First-principles data

formula & space group & theory & result \\
\hline
Ti$_{7}$Ga$_{3}$ & C2/m & r2SCAN & states at the Fermi level per eV per atom of its element (Ti 3d) 0.92; states at the Fermi level per eV per atom of its element (Ga 4s) 0.016; states at the Fermi level per eV per atom of its element (Ga 4p) 0.25 \\
TiIr$_{5}$Al$_{4}$ & P4/mmm & r2SCAN & states at the Fermi level per eV per atom of its element (Ti 3d) 0.87; states at the Fermi level per eV per atom of its element (Ir 5d) 0.17; states at the Fermi level per eV per atom of its element (Al 3p) 0.056 \\
Ba$_{2}$YAg$_{3}$Bi$_{4}$ & P$\bar{4}$m2 & r²SCAN+rVV10 & states at the Fermi level per eV per atom of its element (Ba 5d) 0.45; states at the Fermi level per eV per atom of its element (Y 4d) 1.50; states at the Fermi level per eV per atom of its element (Ag 4d) 0.032; states at the Fermi level per eV per atom of its element (Bi 6s) 0.020; states at the Fermi level per eV per atom of its element (Bi 6p) 0.18 \\
Ni$_{23}$B$_{6}$ & Fm$\bar{3}$m & r2SCAN & states at the Fermi level per eV per atom of its element (Ni 3d) 0.82; states at the Fermi level per eV per atom of its element (B 2p) 0.15 \\
La2Pt3GaSn4 & P-4m2 & r2SCAN & states at the Fermi level per eV per atom of its element (La 5d) 0.53; states at the Fermi level per eV per atom of its element (La 4f) 0.10; states at the Fermi level per eV per atom of its element (Pt 5d) 0.16; states at the Fermi level per eV per atom of its element (Ga 4s) 0.093; states at the Fermi level per eV per atom of its element (Ga 4p) 0.18; states at the Fermi level per eV per atom of its element (Sn 5s) 0.039 \\
CaLaGa$_{4}$ & Immm & r2SCAN & states at the Fermi level per eV per atom of its element (Ca 3d) 0.41; states at the Fermi level per eV per atom of its element (La 5d) 0.64; states at the Fermi level per eV per atom of its element (La 4f) 0.062; states at the Fermi level per eV per atom of its element (Ga 4s) 0.013; states at the Fermi level per eV per atom of its element (Ga 4p) 0.29 \\
silver bismuthate (AgBiO$_{3}$) & C2/m & r2SCAN & states at the Fermi level per eV per atom of its element (Ag 4d) 0.22; states at the Fermi level per eV per atom of its element (Bi 6s) 0.003; states at the Fermi level per eV per atom of its element (Bi 6p) 0.001; states at the Fermi level per eV per atom of its element (O 2p) 0.046 \\
SrCaAu$_{3}$ & Cmcm & r2SCAN & states at the Fermi level per eV per atom of its element (Sr 4d) 0.39; states at the Fermi level per eV per atom of its element (Ca 3d) 0.35; states at the Fermi level per eV per atom of its element (Au 5d) 0.042 \\
Hf$_{2}$MnFe & Fm$\bar{3}$m & r2SCAN & states at the Fermi level per eV per atom of its element (Hf 5d) 0.76; states at the Fermi level per eV per atom of its element (Mn 3d) 1.25; states at the Fermi level per eV per atom of its element (Fe 3d) 0.59 \\
MgRuGa & Pmmm & r2SCAN & states at the Fermi level per eV per atom of its element (Ru 4d) 0.64; states at the Fermi level per eV per atom of its element (Ga 4s) 0.021; states at the Fermi level per eV per atom of its element (Ga 4p) 0.18 \\
La4Rh2Pd5 & P2/m & r2SCAN & states at the Fermi level per eV per atom of its element (La 5d) 0.36; states at the Fermi level per eV per atom of its element (La 4f) 0.035; states at the Fermi level per eV per atom of its element (Rh 4d) 0.27; states at the Fermi level per eV per atom of its element (Pd 4d) 0.10 \\
MnFe$_{2}$Ni & I4/mmm & r2SCAN & states at the Fermi level per eV per atom of its element (Mn 3d) 0.43; states at the Fermi level per eV per atom of its element (Fe 3d) 0.63; states at the Fermi level per eV per atom of its element (Ni 3d) 0.56 \\
GeV$_{4}$Se$_{4}$S$_{4}$ & F$\bar{4}$3m & r2SCAN & states at the Fermi level per eV per atom of its element (Ge 4s) 0.23; states at the Fermi level per eV per atom of its element (Ge 4p) 0.13; states at the Fermi level per eV per atom of its element (V 3d) 0.88; states at the Fermi level per eV per atom of its element (Se 4p) 0.14; states at the Fermi level per eV per atom of its element (S 3p) 0.11 \\
Zr$_{2}$RuAu & P4/mmm & r2SCAN & states at the Fermi level per eV per atom of its element (Zr 4d) 1.00; states at the Fermi level per eV per atom of its element (Ru 4d) 0.41; states at the Fermi level per eV per atom of its element (Au 5d) 0.14 \\
AuF & P21/m & r²SCAN+rVV10 & states at the Fermi level per eV per atom of its element (Au 5d) 0.066; states at the Fermi level per eV per atom of its element (F 2p) 0.021 \\
Sr2Pd4AuBi3 & P-4m2 & r²SCAN+rVV10 & states at the Fermi level per eV per atom of its element (Sr 4d) 0.36; states at the Fermi level per eV per atom of its element (Pd 4d) 0.30; states at the Fermi level per eV per atom of its element (Au 5d) 0.084; states at the Fermi level per eV per atom of its element (Bi 6s) 0.040; states at the Fermi level per eV per atom of its element (Bi 6p) 0.56 \\
La$_{3}$Ge$_{4}$ & Immm & r2SCAN & states at the Fermi level per eV per atom of its element (La 5d) 0.59; states at the Fermi level per eV per atom of its element (La 4f) 0.093; states at the Fermi level per eV per atom of its element (Ge 4s) 0.030; states at the Fermi level per eV per atom of its element (Ge 4p) 0.26 \\
Ca$_{3}$EuMn$_{2}$O$_{8}$ & P4mm & r²SCAN+U & states at the Fermi level per eV per atom of its element (Ca 3d) 0.006; states at the Fermi level per eV per atom of its element (Eu 5d) 0.018; states at the Fermi level per eV per atom of its element (Eu 4f) 4.71; states at the Fermi level per eV per atom of its element (Mn 3d) 0.25; states at the Fermi level per eV per atom of its element (O 2p) 0.056 \\
Mg$_{2}$ZrZn & P4mm & r2SCAN & states at the Fermi level per eV per atom of its element (Zr 4d) 1.24; states at the Fermi level per eV per atom of its element (Zn 3d) 0.014 \\
tiemannite (mercury(II) selenide) & - & r²SCAN+rVV10 & states at the Fermi level per eV per atom of its element (Hg 5d) 0.002; states at the Fermi level per eV per atom of its element (Se 4p) 0.013 \\
NbCuAl & I4mm & r2SCAN & states at the Fermi level per eV per atom of its element (Nb 4d) 0.86; states at the Fermi level per eV per atom of its element (Cu 3d) 0.092; states at the Fermi level per eV per atom of its element (Al 3p) 0.17 \\
Sc7Rh3 & P63mc & r2SCAN & states at the Fermi level per eV per atom of its element (Sc 3d) 0.70; states at the Fermi level per eV per atom of its element (Rh 4d) 0.13 \\
SrScAg$_{2}$ & P4/mmm & r2SCAN & states at the Fermi level per eV per atom of its element (Sr 4d) 1.02; states at the Fermi level per eV per atom of its element (Sc 3d) 1.31; states at the Fermi level per eV per atom of its element (Ag 4d) 0.063 \\
Sr2ZnSbO6 & I4/m & r2SCAN & states at the Fermi level per eV per atom of its element (Sr 4d) 0.036; states at the Fermi level per eV per atom of its element (Zn 3d) 0.33; states at the Fermi level per eV per atom of its element (Sb 5s) 0.002; states at the Fermi level per eV per atom of its element (Sb 5p) 0.013; states at the Fermi level per eV per atom of its element (O 2p) 0.82 \\